When a (100) slab of Ga₃NP₂ (space group No. 119) (7.3 Å thick film) is calculated with HSEsol, the conduction band minimum below the vacuum level is 4.20 eV. We ran HISS+SOC on a (0001) slab of hexagonal K₃Bi (space group No. 194) (21.7 Å thick film) and found that its conduction band minimum below the vacuum level is 2.01 eV. We ran DFT (r2SCAN) on a (110) slab of NaCoF₃ (space group No. 63) (8.5 Å thick film) and found that its conduction band minimum below the vacuum level is 3.57 eV. When a (11-20) slab of ZnGa₄As₄S (space group No. 160) (6.0 Å thick film) is calculated with HISS+SOC, the conduction band minimum below the vacuum level is 4.53 eV.